We ran r2SCAN on the point defect Pb_Ge in Fe6BGe2 in P-62m (substituted fraction x = 1/6) and found that its lattice parameter a is 6.388 Å, its cell length c is 3.013 Å, its average bond length at the dopant site (9 nearest neighbors) is 2.639 Å and its volumetric strain based on volume per atom is 4.049 %.
When hafnium titanium vanadium nitride (Hf2TiVN4) in R-3m is calculated with PBEsol, the lattice parameter a is 3.088 Å and the cell length c is 29.62 Å.
We ran r2SCAN on MgZnGe3O8 in Cm and found that its lattice parameter a is 9.845 Å, its b-axis lattice constant is 5.691 Å, its cell length c is 4.906 Å and its conventional unit cell angle β is 101.8 deg.
We ran PBEsol on Zn substituting for Fe in Fe2PtNi in I4/mmm (1 in 16) and found that its lattice parameter a is 3.642 Å, its cell length c is 7.335 Å, its average bond length at the dopant site (12 nearest neighbors) is 2.606 Å and its volumetric strain based on volume per atom is 0.303 %.